Computed values

crystal, space group, system, theory, remark, result
BiSnRb, "C222₁, No. 20", -, r²SCAN, -, shear modulus G 8 GPa; modulus of elasticity 20 GPa
CH₂O₂F₂·HF, "P1̄, No. 2", -, r²SCAN+rVV10, -, shear modulus G 11 GPa; modulus of elasticity 27 GPa
LaPr4Ga, P4/mmm, -, r²SCAN, -, shear modulus G 21 GPa; modulus of elasticity 53 GPa
Dy₉H₁₁S₈, "R3̄m, No. 166", -, HSE, 4f levels left out, theoretical minimum direct energy gap 2.71 eV
InNb₂Zr₂, "P4/nmm, No. 129", -, r²SCAN, -, atomic volume 20.8 Å³ per atom
ZnHgSi₂As₃P, "Pc, No. 7", -, r²SCANh, without LO-TO splitting, top zone-centre optical mode 484 1/cm
In₂Ag₂Te₃Se, "C2, No. 5", -, r²SCAN+rVV10, -, maximum directional lattice thermal conductivity at 300 K from the Boltzmann transport equation with r2SCAN 1.16 W/(m K)
La₂Si₂O, "Pmmn, No. 59", -, r²SCAN, -, atomic volume 22.8 Å³ per atom
Al₄Zn₄MgCaGe₄, "P3m1, No. 156", -, r²SCAN, -, atomic volume 19.7 Å³ per atom
Ge5P6, C2/m, (401) surface, r²SCAN, may be polar, surface energy per unit area 0.09 J m⁻²
BiRbS₂, "R3̄m, No. 166", -, r²SCAN, without LO-TO splitting, top zone-centre optical mode 253 1/cm
2H-CuYO₂, "P6₃/mmc, No. 194", temperature: 300, Boltzmann equation in r²SCAN+U, -, "average lattice thermal conductivity at 300 K from the Boltzmann transport equation with r2SCAN+U 23.13 W/(m K); smallest principal value of the r2SCAN+U lattice thermal conductivity tensor at 300 K 19.9 W/(m K); ratio of maximum to minimum directional lattice thermal conductivity at 300 K from the Boltzmann transport equation with r2SCAN+U 1.49; mean phonon Γ/ω at 300 K (r2SCAN+U BTE) 1.55 %; relative contribution of phonon coherences to the lattice thermal conductivity at 300 K (BTE, r2SCAN+U) 0.67 %"